ZnCd$_3$Mg$_2$Se$_6$ (C222) by LDA (remark: doubtful: it includes the strain energy of another functional's geometry) => heat of formation -0.8 eV per atom
NiTi$_6$As$_2$ (P$\bar{6}$2m) by WC => near-Fermi-level density of states (DOS, window half-width ≈ 0.2 eV) 0.839 states/eV per atom
wurtzite CdTe, -1% [0001] uniaxial strain by LDA => minimum optical phonon frequency ω$_{min}$ at the Γ point (imaginary modes negative) 25.66 cm⁻¹
CsCl-type ZnLa (Pm$\bar{3}$m) by r²SCAN+SOC => near-Fermi-level density of states (DOS, window half-width ≈ 0.2 eV) 1.014 states/eV per atom, average Fermi velocity 3.964 10⁵ m/s
Al2Ti4O11 (P-1) by r²SCAN+D3(BJ) (remark: without LO-TO splitting) => maximum zone-center phonon frequency (no LO-TO splitting) 982 cm⁻¹
PbSnAg$_6$Ba$_2$ (Amm2) by optB86b-vdW (remark: doubtful: it includes the strain energy of another functional's geometry) => excess enthalpy over a mechanical mixture of I4mm BaAg$_3$Sn and I4mm BaAg$_3$Pb -2.639 meV atom⁻¹
Cu$_3$Ni (Pmmm) by HSE06 => near-Fermi-level density of states (DOS, window half-width ≈ 0.2 eV) 0.294 states/eV per atom, average Fermi velocity 7.904 10⁵ m/s
InNaSTe (Cc) by PET-MAD-S 1.6+D3(BJ) (machine-learned potential) => bulk modulus B 25 GPa
Ga$_3$InP$_2$Sb$_2$ (Pm) by PBEsol+D3(BJ) (remark: doubtful: it includes the strain energy of another functional's geometry) => heat of formation -0.1 eV per atom
Zn$_3$Hg$_2$S$_2$Te$_3$ (Imm2) by Stillinger-Weber (force field) (remark: without LO-TO splitting) => maximum zone-center phonon frequency (no LO-TO splitting) 415 cm⁻¹
Ag4TiTe4 (I-42m) by PET-OMAD-S+D3(BJ) (machine-learned potential) => shear modulus (VRH average) 9.70 GPa, E$_{VRH}$ 27.49 GPa, elastic stiffness c11 67.83 GPa, elastic stiffness c12 46.91 GPa, elastic stiffness c13 49.91 GPa, elastic stiffness c33 70.18 GPa
SnSi$_5$C$_6$ (P3m1), (0001) plane strained biaxially by -0.8% by PBEsol => volume 11 Å³/atom